Simulation summary

According to LDA, Mn2IrCo (C2/m) (at a pressure of 5 GPa) (remark: not the ground state) has a density of states within about 0.2 eV of the Fermi level of 1.544 states/eV per atom, a mean Fermi velocity of 2.807 10⁵ m/s and a largest spin moment on one atom of 0.001 μB.